Simulation summary

NbRh (Pmma) by PBEsol + Boltzmann transport (remark: the same calculation in r2SCAN missed its lab check; the lattice has imaginary phonons at 295 K in one or more functionals; the mean free path is too short for Boltzmann transport to be reliable) -> ρ_a(295 K), phonon-limited 49.2 micro-ohm cm, electrical resistivity due to phonon scattering at 295 K, current along b 31.6 micro-ohm cm, ρ_c(295 K), phonon-limited 25.2 micro-ohm cm, directionally averaged electron-phonon resistivity at 295 K 32.8 micro-ohm cm
cross-layer C_SeV_Se complex in suspended monolayer 2H-WSe2 by dielectric-dependent range-separated hybrid r²SCAN (remark: a charge is only barely stable; such values missed their lab check) -> trap level E_t − E_v (+1/0) 0.08 eV, trap depth E_c − E_t (+1/0) 2.49 eV, absolute (+1/0) transition level (vacuum level = 0) -5.68 eV
TiSi2 (Fddd), interstitial Zn atom by optB86b-vdW on r²SCAN geometries (remark: not checked against measurements) -> dissolution energy of Zn, referenced to bulk Zn 2.73 eV
TaSi2 (P6222), Ag substituting for Si, chemical potentials bounded by the elemental phases or spontaneous vacancy formation, competing compounds not considered by PBEsol on r²SCAN geometries (remark: not checked against measurements) -> solution energy of Ag under Ta-rich conditions, relative to bulk Ag 1.10 eV, solution energy of Ag under Si-rich conditions, relative to bulk Ag 1.97 eV
bare NiAl(110) versus amorphous HfO2 with 6.7 OH per nm², initial uptake of MoO2Cl2 with no inhibitor, precursor pressure at the surface 10 Pa by transition-state theory on r²SCAN+rVV10 (no better than guessing on published processes) (remark: this method missed its lab check on sticking probabilities; first steps on ideal surfaces, not a film's selectivity; one patch of a glass that a learned potential made; this approach missed its lab check on selectivity; uptake on NiAl(110) may be too high) -> log10 of the uptake rate ratio, NiAl(110) versus HfO2, 250 °C 0.0, log10 of the uptake rate ratio, NiAl(110) versus HfO2, 400 °C 0.0
gas-phase reaction W(OMe)6 → W(OMe)5 + OMe by a collision-limit estimate on PBE0-D3(BJ) (remark: not checked against measurements) -> log10 of an upper bound on the high-pressure rate constant in s⁻¹ at 200 °C -13.4, log10 of an upper bound on the high-pressure rate constant in s⁻¹ at 300 °C -7.6, log10 of an upper bound on the high-pressure rate constant in s⁻¹ at 400 °C -3.5
N on O's site in amorphous In-Zn oxide (In:Zn = 1:5), at an O site originally bonded to Zn at 1.96 Å, Zn at 1.99 Å, Zn at 2.01 Å, Zn at 2.09 Å by r2SCAN meta-GGA (remark: a learned potential made the glass; not checked against measurements, and a related check on crystals missed; one site in one model) -> trap level E_t − E_v (+1/-1) 0.67 eV
MeCHO adsorbed on bare Ru(0001), coverage 0.99 per nm², reacted: split into C2H3O (on Ru) and H (on Ru), 1 C-H bond opened by r²SCAN+rVV10 (remark: this method missed its lab check; other products may be lower) -> reactive adsorption energy relative to the gas-phase molecule (negative = exothermic) -1.89 eV
GaAl7N8 (Cm), interstitial W atom, alloy with ordered site occupancies by r²SCAN with HSE06 band edges (remark: a lower state may be missing; spin-orbit coupling matters here, and is left out; less sure for a partly filled d or f shell; a charge may not be stable; an unsure finite-size correction; the host's gap may be too narrow) -> trap level E_t − E_v (+5/+4) 0.23 eV, trap depth E_c − E_t (+5/+4) 5.00 eV
O vacancy–H complex near the amorphous Al2O3/bixbyite In2O3(001) interface, within non-crystalline Al2O3, 1.2 Å from interface no. 1 by r2SCAN meta-GGA (remark: one site in one model; a lower structure may be missing; the passivant doesn't stay bonded at the defect; includes a wider rearrangement of the stack; its depth differs with its charge; not checked against measurements) -> energy needed to detach the bound H as a free atom when E_F lies at the bixbyite In2O3 valence band maximum (VBM) 5.00 eV, energy released on binding a free H atom with the Fermi level in the middle of the band gap of bixbyite In2O3 4.16 eV, H binding energy E_b (free-atom reference, positive if bound, E_F at the bixbyite In2O3 CBM) 3.33 eV
amorphous HfO2 surface with an OH density of 6.7 nm⁻², tricarbonyl(trimethylenemethane)ruthenium adsorbed on a full inhibitor layer of trimethoxy(propyl)silane (bound by Si(nPr)(OMe)3 + H* → SiC5H13O2* + CH4O; 2.5 per nm²), in-plane cell area 1.19 nm² by transition-state theory on HSE06-D3(BJ)//r²SCAN+rVV10 (remark: not checked against measurements; one patch of a glass that a learned potential made; with estimated vibrations) -> log10[k_des,mol (s⁻¹)] at 150 °C 12.8
Ge(100)-(2×1)-H phase with all dimers doubly occupied as H–Ge–Ge–H, band of the symmetric Si-C stretch of CH3 bonded to Si (one mode per cell) at the reacting site after the step Ge-H* + SiMe3(NMe2) → Ge-SiMe3* + HNMe2, 1.3 nm² per periodic cell by r²SCAN+rVV10 (remark: not checked against measurements; this method's intensities are noisy on Si and Ge, and weak ones by twofold or more; the product may have lower forms) -> IR band intensity per simulation cell (electric field along the surface normal) 6.2 km/mol